Calculated properties

Q: What does hybrid DFT (HSE06) give for the (001) surface of Mg2PdSn2 (space group I41/amd) (14.7 Å film) (remark: doubtful: it includes the strain energy of another functional's geometry)?
A: The surface energy σ is 0.8 J/m^2.

Task: estimate the HSE12s result for a neutral missing Ag atom in Sc₅Co₂Ag (space group Fmmm) (32-atom simulation cell).
Answer: average DOS within approximately ±0.4 eV of the Fermi level 0.775 states/eV per atom

Q: What does HSE12 give for the (1 0 0) ordered CuIn₀.₅Al₀.₅Se₂ surface (space group I4̄2m) (11.3 Å thick)?
A: The electron affinity is 3.9 eV.

Q: What does hybrid DFT (HSE06) give for Ag on the Ti site in B2 TiRu (on 1 of 16 sublattice sites) (remark: doubtful: it includes the strain energy of another functional's geometry)?
A: The energy of substitution is 3.4 eV.